Calculated properties

DFT (r2SCAN) gives Ni6AlSi (space group P4/mmm, tetragonal) a D(E_F) of 0.66 per eV per atom.
DFT (r2SCAN) gives Ag2Zn3Al (space group C2/c, monoclinic) a D(E_F) of 0.25 per eV per atom.
DFT (r2SCAN) predicts that SrZnSi (space group P6_3/mmc, hexagonal) has a D(E_F) of 0.17 per eV per atom.
DFT (r2SCAN) predicts that LaSc3Ag4 (space group P4/mmm, tetragonal) has a D(E_F) of 0.71 per eV per atom.
DFT (r2SCAN) predicts that NbCuGe (space group I4/mmm, tetragonal) has a D(E_F) of 0.23 per eV per atom.
DFT (r2SCAN) gives Ba4SrZn5 (space group P4/mmm) a D(E_F) of 0.70 per eV per atom.
DFT (r2SCAN) predicts that Zr2Pd2In (space group P4_2/mnm, tetragonal) has a D(E_F) of 0.58 per eV per atom.
r²SCAN+rVV10 gives Pt2Bi3Te (space group P-3m1, trigonal) a D(E_F) of 0.43 per eV per atom.